DFT results

Within DFT-HSE06, Sc₄Li₄Te₇Se in R3m, No. 160 is found to have a calculated E_g of 1.06 eV.
Ni₅TlP in P4/mmm, No. 123 was studied in DFT-r2SCAN, where its near-Fermi-level density of states (DOS, window half-width ≈ 0.2 eV) equals 0.234 states/eV per atom, its G_VRH equals 73.72 GPa, its Young's modulus (Voigt–Reuss–Hill average) equals 194.9 GPa, its elastic stiffness constant C11 equals 269.1 GPa, its elastic stiffness constant C12 equals 162.7 GPa and its elastic stiffness constant C13 equals 126.0 GPa.
In₄AlN₄As in R3m, No. 160 (+2.4% strain along [0001], no Poisson relaxation) was studied in DFT-PBEsol (remark: doubtful), where its strain-induced change in total energy equals 4.482 meV atom⁻¹.
CsZnP in P6̄m2, No. 187 (-0.8% axial strain in the [11̄00] direction) was studied in vdW-DF2, where its calculated E_g equals 0.46 eV.
Within DFT-r2SCAN, Co5Ge in P-3m1 (at 2.5 GPa) is found to have a calculated E_g of 0.00 eV.
Within DFT-PBEsol, YScGe₂O₇ in C2, No. 5 is found to have a bulk elastic modulus of 131 GPa.
Within DFT-HSE06, La₄Sn₃ in R3̄, No. 148 is found to have a near-Fermi-level density of states (DOS, window half-width ≈ 0.4 eV) of 0.450 states/eV per atom.
Within CHGNet 0.3.0 (machine-learned potential), Fe₂InO in I4₁/amd, No. 141 (remark: not the ground state) is found to have a bulk elastic modulus of 84 GPa.